Task: estimate the r2SCAN molecular dynamics result for one impact of a neutral 25 eV Ar atom on bare (110) face of W (incidence along the surface normal, impact parameter 0.87 Å with respect to first-layer W and 0.84 Å with respect to W at 2.1 Å depth, surface temperature 0 K, depth counted downward from the top host atom) (remark: one trajectory, not a mean).
Answer: nearest-neighbor distance d_NN of the projectile at 36.6 fs 1.88 Å, nearest-neighbor distance d_NN of the projectile at 45.7 fs 2.03 Å, nearest-neighbor distance d_NN of the projectile at 62.5 fs 2.54 Å, nearest-neighbor distance d_NN of the projectile at 77.8 fs 3.47 Å, nearest-neighbor distance d_NN of the projectile at 85.4 fs 3.79 Å and nearest-neighbor distance d_NN of the projectile at 100.5 fs 4.64 Å

Task: estimate the r2SCAN molecular dynamics result for one impact of a neutral 6.8 eV Xe atom on bare (111) face of Pt (impact at 45° to the surface normal on a slab at 0 K, incoming line at perpendicular distances of 1.84 and 1.91 Å from two uppermost Pt atoms, depth positive below the highest host atom and negative above) (remark: one trajectory, not a mean).
Answer: nearest-neighbor distance d_NN of the projectile at 1.3 fs 4.46 Å, nearest-neighbor distance d_NN of the projectile at 24 fs 3.97 Å, nearest-neighbor distance d_NN of the projectile at 44.4 fs 3.59 Å, nearest-neighbor distance d_NN of the projectile at 64.9 fs 3.10 Å, nearest-neighbor distance d_NN of the projectile at 85.7 fs 2.62 Å and nearest-neighbor distance d_NN of the projectile at 108.1 fs 2.30 Å

Task: estimate the r2SCAN molecular dynamics result for one impact of a neutral 50 eV Ar atom on structurally reorganized variant of NH₂- and NH-bearing amorphous Si₃N₄ (normal impact, in-plane distance from the aim point 1.12 Å for N (depth 4.2 Å) and 0.41 Å for Si (depth 5.2 Å), sample at 0 K, depths referenced to the topmost host atom, negative outward) (remark: one trajectory, not a mean; a learned potential made the glass).
Answer: nearest-neighbor distance d_NN of the projectile at 26.2 fs 1.82 Å, nearest-neighbor distance d_NN of the projectile at 31 fs 1.67 Å, nearest-neighbor distance d_NN of the projectile at 36.7 fs 1.48 Å, nearest-neighbor distance d_NN of the projectile at 59.3 fs 2.22 Å, nearest-neighbor distance d_NN of the projectile at 186.7 fs 2.20 Å and nearest-neighbor distance d_NN of the projectile at 312.6 fs 2.12 Å

Q: What does r2SCAN molecular dynamics give for one impact of a neutral 35 eV Ar atom on surface-fluorinated monoclinic HfO₂(-111) (F areal density 18.3 nm⁻²) (incident along the normal, aimed at a point 0.1 Å from the highest Hf atom, on a line that passes 0.54 Å from F 1.8 Å above the top and 0.10 Å from Hf at the top, slab at 0 K, depths below the host's highest atom, negative above it) (remark: one trajectory, not a mean)?
A: The nearest-neighbor distance d_NN of the projectile at 1 fs is 3.22 Å, the nearest-neighbor distance d_NN of the projectile at 6 fs is 2.58 Å, the nearest-neighbor distance d_NN of the projectile at 11 fs is 1.96 Å, the nearest-neighbor distance d_NN of the projectile at 16.5 fs is 1.51 Å, the nearest-neighbor distance d_NN of the projectile at 19.1 fs is 1.49 Å and the nearest-neighbor distance d_NN of the projectile at 24.9 fs is 1.97 Å.